Computed values

Crystal; System; Functional; Remark; IR intensity per cell summed over both in-plane directions [km/mol]
hydroxylated (101) face of α-cristobalite SiO₂ with 4.9 OH nm⁻² present as single silanols; band of the symmetric Si-C stretch of CH3 bonded to Si (one mode per cell) at the reacting site after the step O-H* + SiMe3(NMe2) → O-SiMe3* + HNMe2, A_cell = 1.6 nm²; PBEsol; "not checked against measurements; the product may have lower forms; less sure, as it couples to atoms that were held; rough, from few k-points"; 4.7